First-principles data

We ran PBE0-D3(BJ)//ωB97X-D3(BJ) on the gas-phase dissociative electron attachment e⁻ + InMe2(SH) → InMe2⁻ + SH (remark: not checked against measurements) and found that its 0 K thermochemical threshold energy is 2.21 eV. When the gas-phase dissociative electron attachment e⁻ + Rh(EtCp)2 → Rh(EtCp)⁻ + EtCp is calculated with PBE0-D3(BJ)//ωB97X-D3(BJ) (remark: not checked against measurements), the 0 K thermochemical threshold energy is 3.14 eV.